First-principles data

gas-phase reaction BMe2(NHtBu) → BMe2(NH2) + Me2C=CH2 / ωB97M-V//PBE0-D3(BJ) (remark: not checked against measurements) / free energy change ΔG for the reaction at 298 K, 1 bar 3 kJ mol⁻¹